Formula	System	Functional	Remark	Result
TiO2:Sc (rutile, 2 Sc_Ti + 1 V_O in 12 f.u.)	lowest arrangement found, stress-free, space group Pm, the ideal rutile cell's axes a ≤ b, single domain at 0 K and fixed strain	DFT-PBEsol	the same calculation in r2SCAN+rVV10 missed its lab check; the rutile cell can't hold a distortion that may lower it; seems to include a switch that may be irreversible; the cell is polar, so this may be a frozen ferroelectric's response; undoped rutile TiO2 comes out much too soft	differential permittivity along c averaged over fields from −1 to +1 MV/cm 164; field-induced polarisation along c at 1 MV/cm, stiffer sense 5.79 μC/cm²; W_st at 1 MV/cm (along c, stiffer sense) 2.79 J/cm³; electric polarisation induced by a 1 MV/cm field in the more polarisable sense of the c axis 23.06 μC/cm²; capacitive energy density at a c-axis field of 1 MV/cm (dielectrically softer polarity) 8.21 J/cm³
rutile TiO2 with 1 Y for Ti and 1 Ta for Ti in 16 formula units	lowest arrangement found, stress-free, space group Cm, the ideal rutile cell's axes a ≤ b, single domain at 0 K and fixed strain	DFT (LDA)	the same calculation in r2SCAN+rVV10 missed its lab check; the rutile cell can't hold a distortion that may lower it; functionals disagree on how polar it is; the cell is polar, so this may be a frozen ferroelectric's response; undoped rutile TiO2 comes out much too soft	dielectric constant along b between fields of ±1 MV/cm 193; induced polarization along b at 1 MV/cm (stiffer sense) 16.58 μC/cm²; energy-storage density W at E = 1 MV/cm (E ∥ b, stiffer polarity) 6.80 J/cm³; induced polarisation along the b axis at 1 MV/cm (softer polarity) 17.50 μC/cm²; stored energy density U under an electric field of 1 MV/cm in the more polarizable sense along b 7.29 J/cm³
Ruddlesden-Popper Sr2TiO4 with 1 K for Sr and 1 Ta for Ti in 4 formula units	lowest arrangement found, stress-free, space group Pmm2, the ideal Ruddlesden-Popper cell's axes a ≤ b, single domain at 0 K and fixed strain	DFT-PBEsol	the same calculation in r2SCAN+rVV10 missed its lab check; the cell is polar, so this may be a frozen ferroelectric's response	dielectric constant along b between fields of ±1 MV/cm 96.6; induced polarization ΔP along b at E = 1 MV/cm 8.46 μC/cm²; stored energy density ∫E dP from 0 to 1 MV/cm along b 3.68 J/cm³
Ruddlesden-Popper Ba2ZrO4	(001) film at +2% biaxial strain, space group P42/ncm, the ideal Ruddlesden-Popper cell's axes a ≤ b, single domain at 0 K and fixed strain	r²SCAN+rVV10 with PBEsol's Born charges and ε∞	not checked against measurements	large-signal out-of-plane permittivity over ±1 MV/cm 18.3; out-of-plane induced polarization at 1 MV/cm 1.53 μC/cm²; dielectric energy storage density under a field of 1 MV/cm perpendicular to the film 0.77 J/cm³